Crystal & System & Functional & Remark & Result \\
\hline
Ru(Me-amd)(CO) adsorbed on Ru(10-15) precovered with 11.8 O per nm² & 1.35 nm² cell, Me-amd: N,N'-dimethylacetamidinate & rev-vdW-DF2 & the search may have missed a lower arrangement of the layer & shortest ruthenium-ruthenium bond from adsorbate to surface 2.56 angstrom; length of the longest Ru-N bond within the adsorbed species 2.06 angstrom; length of the longest C-N bond within the adsorbed species 1.44 angstrom; length of the longest Ru-C bond within the adsorbed species 2.54 angstrom; length of the C–C bond in the adsorbed state 1.49 angstrom; C–O bond length in the adsorbate 1.15 angstrom \\
Ru(CH3C(CH)C(CH2)CH3)* on Al/Ru-terminated RuAl(110) & - & rev-vdW-DF2 & some starts fell apart, so it may be short-lived & shortest ruthenium-ruthenium bond from adsorbate to surface 2.32 angstrom; nearest-neighbour Ru_ads–Al_surf distance 2.37 angstrom; nearest-neighbour C_ads–Ru_surf distance 2.22 angstrom; nearest-neighbour C_ads–Al_surf distance 2.33 angstrom; Ru–C bond length in the adsorbate 2.07 angstrom; longest intra-adsorbate C-C bond length 1.52 angstrom \\